Simulation summary

rev-vdW-DF2 gives AlH(CH₃)₂Cl/RuAl(110) with mixed Al/Ru termination (remark: some starts fell apart, so it may be short-lived) a shortest adsorbate-to-substrate H–Al bond distance of 1.84 Å, a longest Al–C bond in the adsorbed species of 2.02 Å, an intramolecular Al–Cl bond length of the adsorbed species of 2.66 Å and an intramolecular Al–H bond length of the adsorbed species of 2.01 Å.